First-principles data

At the RPBE harmonic vibrations level, Pd(111) at −1.7% strain, 180 °C shows a metal–CO stretching wavenumber at the top site of 442 cm-1.